First-principles data

NbRu₃ (I4/mmm, no. 139), -3.6% uniaxial strain along [001] by r²SCAN -> mean density of states in a window of roughly ±0.2 eV centred on E_F 1.050 states/eV per atom, mean magnitude of the group velocity on the Fermi surface 4.516 10⁵ m/s, total energy per atom referenced to zero strain 15.43 meV per atom, axial stress under uniaxial loading (tensile positive) -8.647 GPa
beta-CuCNS (R3m, no. 160), -2% biaxial strain in the (10-10) plane by r²SCAN -> total energy per atom referenced to zero strain 6.158 meV per atom, direction-averaged in-plane stress σ_ip (positive for tension) -2.732 GPa
FePd2Al3 (P4/mmm) by AM05 -> formation energy from the elements -0.7 eV atom⁻¹
ZrTiTa₂N₄ (Pmm2, no. 25) by DFT-LDA (remark: doubtful: it includes the strain energy of another functional's geometry) -> formation energy from the elements -1.8 eV atom⁻¹
Tl₂WBr₆ (Fm-3m, no. 225), -1% biaxial strain in the (111) plane by vdW-DF3-opt1 -> mean atomic volume 29 Å3/atom
NiZnGe₆N₆ (Fm-3m, no. 225) by HSE -> mean atomic volume 31 Å3/atom
HgZn₃S₄ (P3m1, no. 156), +2% biaxial strain in the (0001) plane by Stillinger-Weber (force field) -> total energy per atom referenced to zero strain 6.870 meV per atom, direction-averaged in-plane stress σ_ip (positive for tension) 2.682 GPa
Mg₃Cd₃S₄Se₂ (P3m1, no. 156), -3% biaxial strain in the (0001) plane by HSE -> perpendicular strain ε_⊥ along the (0001) normal 2.620 %